Calculated properties

Calculations on CCC adsorbed on Ru(10-15) with r²SCAN+rVV10//rev-vdW-DF2 (remark: the same calculation in rev-vdW-DF2 missed its lab check) yield a ΔE_form (ref. CH4(g) and H2(g)) of 4.27 eV.
Calculations on the HfCl2(OH)⁺ + OH + 2e⁻ channel in electron ionization of gas-phase HfCl2(OH)2 with B2GP-PLYP-D3(BJ)//ωB97X-D3(BJ) (remark: not checked against measurements) yield a thermochemical onset at 0 K of 13.10 eV.
Calculations on the gas-phase DEA reaction CdI2 + e⁻ → CdI + I⁻ with r²SCAN-D4//ωB97X-D3(BJ) (remark: not checked against measurements) yield a thermochemical onset at 0 K of -0.17 eV.
With r²SCAN+rVV10, we obtain for the reaction Cl(g) → Cl(surface) on clean W(110) surface after uptake of 3.5 Cl atoms/nm² (cell area 0.85 nm²) (remark: this method missed its lab check) a mean energy of reaction for building up this coverage from zero of -4.39 eV.